Q: What does r2SCAN+rVV10 give for rubidium potassium cadmium bromide (Rb₃K₃CdBr₈) (#166)?
A: The basal-plane hole effective mass is 11 m0 and the hole effective mass along c is 20 m0.

Task: estimate the DFT-r2SCAN result for thorium selenide (ThSe) (#221).
Answer: mean Bader effective charge Q_B of Th 1.27 e and mean Bader effective charge Q_B of Se -1.27 e

Q: What does DFT-r2SCAN give for MnPd2Pt8 (C2/m)?
A: The elastic constant C11 is 325 GPa, the elastic constant C12 is 209 GPa, the elastic constant C13 is 173 GPa, the elastic constant C22 is 311 GPa, the elastic constant C23 is 204 GPa and the elastic constant C33 is 329 GPa.

Q: What does DFT-r2SCAN give for potassium terbium molybdenum oxide (KTbMo₂O₈) (#60)?
A: The hole effective mass along c is 2.1 m0 and the effective hole mass parallel to a is 3.2 m0.

Task: estimate the r2SCAN+U result for TlMn₃(CO₃)₄ (#155).
Answer: theoretical band gap 0.00 eV

Task: estimate the DFT-HSE06 result for Cs3BaPb2Br9 (P-3m1).
Answer: theoretical band gap 3.66 eV

Q: What does r2SCAN+rVV10 give for α-BiI?
A: The CBM effective mass is 0.23 m0.

Q: What does r2SCAN+rVV10 give for C₁₅H₁₃KN₂OS₂ (#2)?
A: The theoretical minimum direct energy gap is 2.18 eV.

Task: estimate the DFT-r2SCAN result for tungsten aluminum germanide (W₃Al₄Ge₂) (#5).
Answer: elastic constant C46 -5.6 GPa

Task: estimate the DFT-r2SCAN result for scandium silver telluride (Sc₆AgTe₂) (#189).
Answer: intraband plasma frequency 2.38 eV, rms Fermi velocity ⟨v_F²⟩^(1/2) 2.34 ×10⁵ m/s, interconnect figure of merit ρλ 23.0 ×10⁻¹⁶ Ω m², plasma frequency along the direction where it is lowest 1.25 eV, ω_p,max 3.72 eV and ρλ along the most favorable axis 10.0 ×10⁻¹⁶ Ω m²

Q: What does r2SCAN+U give for ordered CeI₀.₅Cl₂.₅ (#6)?
A: The E_hull is 21 meV/atom and the density ρ is 4.26 g/cm³.

Task: estimate the r2SCAN+rVV10 result for Ba4Ir2CuZn (P-6m2).
Answer: bulk resistivity times mean free path along the axis where the product is largest 38.8 ×10⁻¹⁶ Ω m²

Q: What does r2SCAN+rVV10 give for C₁₄H₁₆CuN₆S₂ (#36)?
A: The electron m* (∥ c) is 22 m0.

Q: What does DFT-r2SCAN give for the Cr-Mn compound CrMn₂ (#194)?
A: The intraband plasma frequency is 1.16 eV, the rms Fermi velocity ⟨v_F²⟩^(1/2) is 1.17 ×10⁵ m/s, the interconnect figure of merit ρλ is 49.2 ×10⁻¹⁶ Ω m², the plasma frequency along the direction where it is lowest is 1.03 eV, the ω_p,max is 1.22 eV and the ρλ along the most favorable axis is 46.7 ×10⁻¹⁶ Ω m².

Q: What does DFT-r2SCAN give for TlSrLaCuO5 (P4mm)?
A: The basal-plane hole effective mass is 0.38 m0.

Task: estimate the r2SCAN+rVV10 result for rubidium uranium tin sulfide (Rb₂USnS₄) (#10).
Answer: m_e* (DOS) 5.3 m0, effective density of states at the conduction band edge at room temperature 3.1e+20 cm⁻³, ΔE to next CB (same spin) 0.05 eV, effective mass of a hole (m*_h) 2.3 m0, hole DOS effective mass 5.1 m0 and 300 K effective density of valence-band states N_V 2.9e+20 cm⁻³

Q: What does DFT-r2SCAN give for the Ca-Ag-Sn compound Ca₃AgSn₃ (#12)?
A: The average atomic basin volume of calcium from Bader analysis is 15.8 Å^3, the average atomic basin volume of silver from Bader analysis is 27.3 Å^3 and the average atomic basin volume of tin from Bader analysis is 40.4 Å^3.

Q: What does DFT-r2SCAN give for sodium plutonium fluoride (NaPu₂F₈) (#2)?
A: The theoretical band gap is 0.00 eV.

Task: estimate the DFT-r2SCAN result for the Ti-Nb-Au-Al compound TiNbAuAl (#47).
Answer: rigidity modulus 50.0 GPa, tensile modulus 135 GPa, ν 0.35, density ρ 9.15 g/cm³, bulk modulus (K) 151 GPa and A^U 3.5

Task: estimate the DFT-r2SCAN result for ZrTiPd2 (P21/m).
Answer: electric field gradient V_zz at Zr 3.65 ×10²¹ V/m², zirconium electric field gradient (EFG) asymmetry parameter 0.30, magnitude of the Zr quadrupole coupling constant 15.5 MHz, highest NQR transition frequency for Zr 4.57 MHz, electric field gradient V_zz at Ti 1.21 ×10²¹ V/m² and titanium electric field gradient (EFG) asymmetry parameter 0.60

Q: What does DFT-r2SCAN give for K₄Nb₈SiO₁₈(PO₄)₄ (#115)?
A: The K 3p orbital occupancy per atom is 6.0, the occupied K 3p band centre relative to the VBM is -11.57 eV, the Nb 4d orbital occupancy per atom is 2.5, the occupied Nb 4d band centre relative to the VBM is -4.04 eV, the Si 3p orbital occupancy per atom is 0.9 and the occupied Si 3p band centre relative to the VBM is -3.67 eV.

Q: What does DFT-r2SCAN give for Ba5Re3O15Br (P63cm)?
A: The magnitude of the Br quadrupole coupling constant is 2.90 MHz and the highest NQR transition frequency for Br is 1.45 MHz.

Task: estimate the r2SCAN+U result for hafnium vanadium oxide (HfVO₄) (#12).
Answer: m_e* (DOS) 8.4 m0, effective density of states at the conduction band edge at room temperature 6.1e+20 cm⁻³, ΔE to next CB (same spin) 0.00 eV, energy of the opposite-spin conduction band minimum above the CBM 0.67 eV, effective mass of a hole (m*_h) 4.5 m0 and hole DOS effective mass 6.0 m0

Q: What does DFT-r2SCAN give for BaIrGe (P213)?
A: The Ge 4p orbital occupancy per atom is 3.1 and the germanium 4p band centre (filled states only, Fermi level at zero) is -2.94 eV.